| compound | space group | functional | maximum spin moment within an atomic sphere [Bohr magnetons] |
|---|---|---|---|
| Cr9FeB6 | I4/m | r²SCAN | 1.99 |